Calculated properties

hydrogen-passivated Ge(100)-2×1 surface with one hydrogen atom on each dimer atom, etch step (*Ge)Ge(OH)3 + HF(g) → *GeH + GeF(OH)3(g) (HF breaking the last Ge-Ge back bond; once the site has reacted with 2 H2O), 1.28 nm² cell | transition-state theory on RPBE//r2SCAN+rVV10 (remark: r2SCAN+rVV10 missed its lab check on barriers) | log₁₀[r(1 Torr, 25 °C)/s⁻¹] for reaction from the gas phase (r per free site): -23.2 | log₁₀[r(1 Torr, 250 °C)/s⁻¹] for reaction from the gas phase (r per free site): -12.1 | log₁₀[r(1 Torr, 600 °C)/s⁻¹] for reaction from the gas phase (r per free site): -6.1 | log10(k/s⁻¹) for barrier crossing from the adsorbed state at 25 °C: -16.5 | log10(k/s⁻¹) for barrier crossing from the adsorbed state at 250 °C: -3.9
(101) face of α-cristobalite (SiO2) bearing 4.9 NH2 per square nanometre, reaction N-H* + GaMe3 → N-GaMe2* + CH4 (first ligand exchange), 1.63 nm² cell | transition-state theory on RPBE//r2SCAN+rVV10 (remark: r2SCAN+rVV10 missed its lab check on barriers; the surface is metastable, as it has a lower form) | log10 of the pseudo-first-order rate constant (s⁻¹) for reaction of a free site with the gas at 1 Torr and 100 °C: -15.3 | log10 of the pseudo-first-order rate constant (s⁻¹) for reaction of a free site with the gas at 1 Torr and 200 °C: -12.1 | log10 of the pseudo-first-order rate constant (s⁻¹) for reaction of a free site with the gas at 1 Torr and 300 °C: -9.9 | log10 of the pseudo-first-order rate constant (s⁻¹) for reaction of a free site with the gas at 1 Torr and 400 °C: -8.4 | log10(k/s⁻¹) from the adsorbed state at 100 °C: -4.9 | log10(k/s⁻¹) from the adsorbed state at 200 °C: -1.2
Si(110) surface with each topmost Si atom bonded to one H atom, etch step (*Si)(*SiH)2SiH + NF2(g) → (*Si)(*SiH)2Si• + NHF2(g) (NF2• taking H), 1.25 nm² cell | transition-state theory on HSE06-D3(BJ)//r2SCAN+rVV10 with a CCSD(T) cluster correction (remark: this method missed its lab check on barriers; semilocal DFT tends to lower or remove radicals' barriers) | log₁₀[r(1 Torr, 25 °C)/s⁻¹] for reaction from the gas phase (r per free site): -7.8 | log₁₀[r(1 Torr, 250 °C)/s⁻¹] for reaction from the gas phase (r per free site): -3.3 | log₁₀[r(1 Torr, 600 °C)/s⁻¹] for reaction from the gas phase (r per free site): -0.7 | log10(k/s⁻¹) for barrier crossing from the adsorbed state at 25 °C: 0.8